Simulation summary

Formula	Case	Method	Remark	Result
α-cristobalite SiO2(101) with 4.9 F per nm², then modified (O replaced by 2 F: 3.7 per nm²)	recoil ejection of OSiF3 from the surface, OSiF3 with 1 O-Si bond to the surface given 13.1 eV of translational energy straight out along the normal, its O starting 2.54 Å under the highest atom, single run in a 1.63 nm² cell at 0 K	r²SCAN molecular dynamics	-	maximum magnitude of the restoring force acting on the outgoing OSiF3 5.88 eV/Å; upward displacement of the OSiF3 at maximum restoring force 1.27 Å; OSiF3 desorption angle, measured from the normal as it comes clear 23 degrees; tangential translational energy of the OSiF3 fragment as it breaks free of the surface 0.27 eV; E_kin (rot. + vib.) of the outgoing OSiF3 as it escapes the surface 0.23 eV; instantaneous kinetic energy of the substrate atoms as the OSiF3 breaks clear 2.69 eV
a single W adatom on one layer of pseudomorphic Ru on Mo(110)	-	transition-state theory on r²SCAN+rVV10	not checked against measurements; probably depends on the cell's size; the added element's arrangement is assumed; the prefactor is assumed, and may be tenfold off	rate constant k_hop(25 °C) per path, easiest direction 11 s⁻¹; rate constant k_hop(100 °C) per path, easiest direction 3200 s⁻¹; rate constant k_hop(250 °C) per path, easiest direction 2.2e+06 s⁻¹; rate constant k_hop(400 °C) per path, easiest direction 8.8e+07 s⁻¹
amorphous In-Ga-Zn-O (In:Ga:Zn = 1:2:1)	O atom (bonded to 1 Ga and 3 Zn; 3.49 Å from the defect) at an O vacancy (charge +2; the missing O was bonded to 2 Ga and 2 Zn; nearest metals Ga at 2.1 Å, Zn at 2.2 Å, Zn at 2.5 Å, Ga at 2.6 Å and Ga at 3.4 Å)	r2SCAN meta-GGA	such values missed their lab check; a learned potential made the glass; the sign means little, as η is near 1	¹⁷O quadrupole coupling C_Q (eQV_zz/h) -1.90 MHz; ηQ 0.97
amorphous Al2O3 with 7.2 OH per nm²	band of the Al-O stretch of OH bonded to Al (one mode per cell) at the reacting site after the step O-H* + HfCl4 → O-HfCl3* + HCl, 1.1 nm² cell	DFT (PBEsol)	not checked against measurements; one small patch, and a learned potential made the glass; other bonds also changed, which the equation doesn't show; the product may have lower forms; rough, from few k-points	integrated IR absorption intensity per cell, summed over both in-plane polarisations 56 km/mol
Si0.5Ge0.5(100), with OH on each dimer's Si and H on its Ge, on alternate sides of the row	band of the symmetric C-H stretch of CH3 bonded to N (6 modes per cell) at the reacting site after the step O-H* + Hf(NMe2)4 → O-Hf(NMe2)3* + HNMe2, 1.2 nm² cell	r²SCAN+rVV10	one random arrangement of the alloy; the product may have lower forms	harmonic vibrational frequency (intensity-weighted average) 2920 cm^-1; Morse estimate of the anharmonic vibrational wave number 2788 cm^-1; ν̃_harm with H replaced by ²H 2098 cm^-1
(110) face of bare tungsten	ordered monolayer of the alcohol C10H5F17O (R-OH → RO* + ½ H2, R = 1H,1H,2H,2H-perfluorodecyl), Γ = 2.83 molecules nm⁻², 1/cell	rev-vdW-DF2	this kind of calculation missed its lab check; such tilts were far too large	inclination of the molecular tails to the surface normal 48 degrees
exit-channel complex of the protolysis WH3(O)Cl(g) + H2(g) → WH4(O)(g) + HCl(g)	spin-zero state	ωB97M-V//ωB97X-D3(BJ)	not checked against measurements	H(298 K) − ΣH(free reactants, 298 K) 111.9 kJ mol⁻¹
amorphous Ga2O3	O atom (bonded to 3 Ga at 1.86 to 2.13 Å), defect-free, quenched sample 7	r²SCAN with semicore states	such values missed their lab check; a learned potential made the glass	¹⁷O quadrupole coupling C_Q (eQV_zz/h) 5.01 MHz
Sr5Ti4O13 (Ruddlesden-Popper)	(001) film clamped to the lattice of LaNiO3, space group Ccce, the ideal Ruddlesden-Popper cell's axes a ≤ b	PBEsol on r²SCAN+rVV10 geometries	not checked against measurements	a-axis Born effective charge averaged over the Sr atoms 2.47 e; average Born effective charge of Sr along the b axis 2.47 e; mean Born effective charge Z*cc of Sr 2.66 e; a-axis Born effective charge averaged over the Ti atoms 7.35 e; average Born effective charge of Ti along the b axis 7.35 e; mean Born effective charge Z*cc of Ti 6.07 e
the aqueous cleavage of the Si-C bond of Si(OSiH3)2(OH)-CH3 (a cluster model of a low-k organosilicate) by OH⁻ with N(CH3)4⁺	3 further explicit waters, etchant at 1 mol/L, its parts already together, associative path	r²SCAN-D4/SMD//B3LYP-D4	this method missed its lab check; the change with temperature is unreliable; B3LYP-D4 and ωB97M-V disagree, so the saddle may be misplaced	log10 of the pseudo-first-order Eyring rate constant per bond in s⁻¹ at 80 °C and 1 mol/L preassociated etchant -8.2
reaction AlH(CH3)2Cl* + Cu* → AlH(CH3)Cl* + Cu(CH3)* on Al/Cu-terminated θ-CuAl2(101)	-	harmonic transition-state theory on RPBE//rev-vdW-DF2	a bond is so stretched that an adsorbate may be little more than its pieces; the saddle is only one stage's, and another may be higher; the barrier may be far too high, as the path may not begin at the reactant's lowest pose; DFT didn't follow the whole path	log10 of the forward rate constant in site⁻¹ s⁻¹ at 200 °C and unit coverages 2.5; log10 of the forward rate constant in site⁻¹ s⁻¹ at 300 °C and unit coverages 4.2; log10 of the forward rate constant in site⁻¹ s⁻¹ at 400 °C and unit coverages 5.4
reaction HCl* → Cl* + H* on Si-terminated MnP-type RhSi(011) (axes b < a < c) precovered with 15.2 F per nm²	in-plane cell area 1.58 nm²	harmonic transition-state theory on rev-vdW-DF2	this method missed its lab check on clean surfaces' barriers; the surface itself rearranges; the layer rearranges into a lower form than its reference; an adsorbed state may be short-lived; the layer has a lower arrangement that the search missed; may include a further rebuilding of the surface; the layer is metastable; only an estimate, as no saddle converged; may be too fast, as any rise to the separated fragments isn't counted; a reactant or product has no intact minimum	log10 kb (s⁻¹ per site, unit coverages) at 300 °C 6.9